BaMgGa (P4/nmm), cadmium replacing gallium, 1 in every 8 substituted by optPBE-vdW => electronic DOS in a window of about ±0.4 eV centered on the Fermi energy 0.764 states/eV per atom
TiPdGe (P$\bar{6}$2m) by mBEEF (remark: doubtful: the average over energy may be far from the value at the Fermi level itself, and can even change the other way) => electronic DOS in a window of about ±0.4 eV centered on the Fermi energy 0.584 states/eV per atom
SrNi3Si2 (P63/mmc) by r2SCAN meta-GGA => electronic DOS in a window of about ±0.4 eV centered on the Fermi energy 0.449 states/eV per atom
Ca$_{2}$RhAl$_{3}$ (R$\bar{3}$m) by HISS => electronic DOS in a window of about ±0.4 eV centered on the Fermi energy 0.379 states/eV per atom